Calculated properties

According to Boltzmann equation in r2SCAN+U, Tl2TiO3 (Pnma) (temperature: 300) has an isotropically averaged lattice contribution to the thermal conductivity at 300 K (DFT+U, r2SCAN functional) of 1.00 W/mK, a lattice thermal conductivity along the least conductive direction at 300 K (BTE, r2SCAN+U) of 0.56 W/mK, a lattice thermal conductivity anisotropy κ_max/κ_min at 300 K (r2SCAN+U, BTE) of 3.26, a mean phonon Γ/ω at 300 K (r2SCAN+U BTE) of 6.96 % and a relative contribution of phonon coherences to the lattice thermal conductivity at 300 K (BTE, r2SCAN+U) of 25.09 %.